1. amorphous SiO₂ with a surface OH concentration of 4.1 × 10¹⁴ cm⁻², etch step (*O)2SiF2 + HF(g) + NH3(g) → (*O)SiF3 + *OH + NH3(g) (HF breaking the Si-O back bond, with NH3 as the proton's relay), at a site where one Si atom starts bonded to F at 1.58, F at 1.58, O at 1.59, O at 1.61 Å, 1.45 nm² cell: RPBE//r²SCAN+rVV10 (remark: not checked against measurements; a better way to the gas may need less; one patch of a glass that a learned potential made; one site of one small amorphous model; the product is barely a minimum; the reference surface relaxed to a lower form; the surface is metastable, as it has a lower form) energy of the desorbed gaseous product relative to its adsorbed state 0.38 eV